At the harmonic transition-state theory on optB88-vdW//rev-vdW-DF2 level, the reaction CH3C(CH)C(CH3)CHO* → CH3C(C)C(CH3)CHO* + H* on Ru(10-15) (remark: the same calculation in rev-vdW-DF2 missed its lab check on barriers) shows a log10(k_f/s⁻¹) at 200 °C of 12.6, a log10(k_f/s⁻¹) at 300 °C of 12.8, a log10(k_f/s⁻¹) at 400 °C of 12.9 and a lg(k_rev/s⁻¹) at 300 °C, site-normalised, unit coverages of 5.8. At the optB88-vdW//rev-vdW-DF2 level, atomic O adsorbed on Ir(111) precovered with 1.9 acac per nm² (1.61 nm² cell, acac: acetylacetonate) (remark: the same calculation in rev-vdW-DF2 missed its lab check on clean surfaces) shows a formation energy relative to H₂O(g) and H₂(g) of 0.38 eV. According to r2SCAN meta-GGA, an O atom (of a hydroxyl; neighbours In at 2.22 Å (which has 6 O), In at 2.25 Å (6 O), Zn at 2.32 Å (5 O); H at 0.976 Å; 0.98 Å from the defect) at interstitial H (charge +1; as a hydroxyl; nearest metals Zn at 2.3 Å, In at 2.7 Å, In at 2.7 Å, In at 2.8 Å and Zn at 3.0 Å) in amorphous InGaZnO4 (cooled at 3 K/ps) (remark: such values missed their lab check; a learned potential made the glass) has a ¹⁷O C_Q of -5.57 MHz and an electric-field-gradient (EFG) asymmetry η of 0.25. According to PBEsol + Landauer transport, Ni-site Ag in the Σ5 (310)/[001] symmetric tilt GB of NiAl with the CsCl structure (number of solute atoms per unit GB area = 1.29 nm⁻²) (remark: the same calculation in r2SCAN missed its lab check on pure metals' clean boundaries; may not be converged) has a change in specific resistance relative to the clean grain boundary of 0.037 fΩ m², a specific resistance of 0.593 fΩ m², a ⟨R⟩, average electron reflection probability of 37.4 % and an area-normalised Landauer conductance, G/A of 0.6302 ×10¹⁵ S/m².